Calculated properties

Q: What does CHGNet 0.3.0 (machine-learned potential) give for HfFeNi6 (space group P4/mmm) (+2% uniaxial strain along [001])?
A: The mean atomic volume is 11.9 A^3/atom.